Simulation summary

At the PET-OMat-S (machine-learned potential) level, Hf2MnAu (P4/mmm) shows a heat of formation of -0.4 eV atom⁻¹.